Calculated properties

- Fe2CsSiAs in I4mm, No. 107, (100) face, t_film = 7.3 Å: DFT-PBE (remark: doubtful: it includes the strain energy of another functional's geometry) surface formation energy 0.7 J m-2
- In3NPAs in Cm, No. 8, (010) face, t_film = 4.0 Å: MACE-MPA-0+D3(BJ) (machine-learned potential) surface formation energy 0.7 J m-2
- ordered Ga0.4Al0.6Sb0.8As0.2 in R3m, No. 160, (11-20) face, t_film = 6.5 Å: PBEsol+D3(BJ) (remark: doubtful: it includes the strain energy of another functional's geometry) surface formation energy 0.9 J m-2
- PdPtGeSi in Pmn2_1, No. 31, (100) face, t_film = 5.4 Å: DFT-PBE (remark: doubtful: it includes the strain energy of another functional's geometry) surface formation energy 1.2 J m-2